bare cubic TaN(100), distorted, surface Ta atom (bonded to 5 N, and to O of the adsorbate; 0.5 Å below the adsorbate-free surface's top heavy atom; one of 4 alike) beside intact adsorbed Ti(OiPr)4, coverage 0.65 per nm² by r2SCAN+rVV10 (remark: the thin slab distorts; the surface is metastable, as it has a lower form) => minimum Ta–N bond length 2.20 Å, maximum bond distance r_max(Ta–N) 2.31 Å, Ta–O bond length to the adsorbate 2.10 Å
bare monoclinic HfO2(-111), Ta atom (bonded to 5 N, and to O of the surface) of intact adsorbed Ta(NMe2)5, coverage 0.76 per nm² by r2SCAN+rVV10 (remark: partly dissociated, with a bond stretched by over 18%) => minimum Ta–N bond length 2.01 Å, maximum bond distance r_max(Ta–N) 2.46 Å, Ta–O(surf) bond length 1.99 Å, vertical position with respect to the top non-H surface atom prior to adsorption 2.0 Å